Simulation summary

| Compound | Symmetry | Case | Method | Mean atomic volume [Å³ per atom] |
|---|---|---|---|---|
| rhombohedral Zn₄Hg₂S₅Se | R3m, #160 | +2% biaxial strain in the (0001) plane | HSE06 hybrid DFT | 23.0 |
| NdInOSe2 | P4/nmm | at 3 GPa | r2SCAN meta-GGA | 21.2 |
| monoclinic SrGeN₂O₈ | C2/m, #12 | - | MACE-MPA-0 (machine-learned potential) | 11.7 |
| MgLa4Zn | P4/mmm | - | DFT (PBEsol) | 29.3 |
| tetragonal InSc₂YN | P4/mmm, #123 | - | r²SCAN+D3(BJ)-ATM | 19.1 |
| Nb8In | Fmmm | - | r2SCAN meta-GGA | 18.4 |
| PtNi5Sn2 | I4/mmm | - | DFT (PBEsol) | 13.1 |
| trigonal GeSi₁₀C | P3m1, #156 | -1% biaxial strain in the (0001) plane | MACE-MPA-0 (machine-learned potential) | 18.8 |